Computed values

Within PBEsol ΔSCF on r2SCAN+rVV10 geometries, a surface Rh atom (bonded to 9 Rh, and to O of the adsorbate; 0.1 Å above the adsorbate-free surface's top heavy atom) beside intact adsorbed SiMe3(OH) on bare Rh(111) (coverage 1.01 per nm²) (remark: its lab check passed, but had no case like this) is found to have a Rh 3d5/2 binding energy (referenced to the Fermi level, calibrated to one measured line) of 307.00 eV and a binding energy offset of the rhodium 3d5/2 photoemission peak from the substrate's own peak of -0.22 eV.